Simulation summary

At the PBEsol + spin-orbit coupling level, Hf2V3Co [R-3m] shows a plasma energy ħω_p along a of 2.6 eV and a plasma frequency ω_p along c of 3.0 eV.
According to r2SCAN+rVV10 and r2SCAN, wurtzite AlSb [P63mc] has a stiffness coefficient c11 of 104 GPa, a stiffness coefficient c12 of 39.1 GPa, a stiffness coefficient c13 of 27.3 GPa, a stiffness coefficient c33 of 122 GPa and a stiffness coefficient c44 of 25.2 GPa.
According to r2SCAN, HfRh [Pm-3m] has a vibrational Helmholtz free energy at 50 K of 17 meV per atom, a vibrational Helmholtz free energy at 100 K of 9 meV per atom, a vibrational Helmholtz free energy at 200 K of -21 meV per atom, a vibrational Helmholtz free energy at 298 K of -63 meV per atom, a vibrational Helmholtz free energy at 600 K of -237 meV per atom and a vibrational Helmholtz free energy at 1000 K of -527 meV per atom.
At the r2SCAN+rVV10 level, As3Se4 [R-3m] (remark: In frozen waves, with the same functional and other k-points, the mode nearest to the one at 92i cm⁻¹ lies at 75i, so that frequency is doubtful) shows a percent change in lattice parameter a per 1% change in volume of 0.13 and a percent expansion of the c axis for 1% volume expansion of 0.73.